Calculated properties

When ZnCd4Se5 (space group I-4) is calculated with PET-OMAD-S (machine-learned potential), the arithmetic mean of the Voigt and Reuss shear moduli is 17.36 GPa, the modulus of elasticity (Hill average) is 47.02 GPa, the c11 is 72.17 GPa, the c12 is 41.59 GPa, the c13 is 46.89 GPa and the c33 is 67.36 GPa.
We ran DSH on Sr4MgAsP7 (space group Cm) and found that its theoretical electronic band gap is 1.84 eV.
We ran r²SCAN on Sr2Ni3AuZn4 (space group Amm2) and found that its near-Fermi-level density of states (DOS, window half-width ≈ 0.4 eV) is 0.502 states/eV per atom and its ω_max(Γ) of the simulation cell is 223.1 1/cm.
We ran r²SCAN on Au3InSnBi (space group R3) (+3.6% shear strain between [11-20] and [1-100]) and found that its mean nearest-neighbor separation is 2.862 Å, its shortest In nearest-neighbour distance is 2.861 Å and its longest In–X distance (X = first-shell neighbor) is 3.174 Å.
When VMn3In2C2 (space group P3m1) is calculated with optPBE-vdW, the formation energy is -0.11 eV/atom.
We ran WC on Co6SiGe2 (space group P-62m) and found that its net magnetization is 0.57 μ_B/atom.
When Ca6MgCd3Ga2 (space group I4mm) is calculated with PBEsol+D3(BJ), the theoretical electronic band gap is 0.00 eV.
We ran HISS on Ba2GaNbO6 (space group Fm-3m) and found that its theoretical smallest valence-to-conduction band gap at the same k-point is 5.572 eV.
We ran r²SCAN on Ag2RbPS4 (space group I-42m) (keeping the Na2RbPS4 lattice) and found that its ⟨ε_∞⟩ is 4.982, its static refractive index n(0) averaged over directions is 2.232 and its n_e − n_o is -0.148.
We ran HSE on Ru3Mo3Al2 (space group R32) and found that its c33 is 370.2 GPa, its c44 is 120.5 GPa, its ν_VRH is 0.325, its aggregate compressional wave velocity V_P is 6.425 km/s, its transverse elastic wave velocity in the polycrystal is 3.273 km/s and its Debye temperature from elastic wave velocities is 450.5 K.
When Mg2Si2PSbAs2 (space group C2) (-3% isotropic strain within the (001) plane) is calculated with GGA-PBEsol (remark: doubtful), the ⟨ε_∞⟩ is 11.13 and the static refractive index n(0) averaged over directions is 3.337.
When TiNb2N3 (space group P63/mmc) is calculated with SCAN, the near-Fermi-level density of states (DOS, window half-width ≈ 0.4 eV) is 0.361 states/eV per atom.
We ran HSEsol on CaYCo2Ge2 (space group P-3m1) and found that its min. optical phonon freq. at Γ (imag. as negative) is 104.8 1/cm.
When Y2AsSe (space group Pmmn) is calculated with HSE, the near-Fermi-level density of states (DOS, window half-width ≈ 0.2 eV) is 0.223 states/eV per atom.
We ran PET-OMat-S (machine-learned potential) on CuIr2 (space group P-3m1) and found that its bulk modulus B_0 is 261 GPa.
When CuGeP2 (space group I-42d) (-1% biaxial strain in the (001) plane) is calculated with r²SCAN, the relative change in the (001) interplanar spacing is 1.250 %.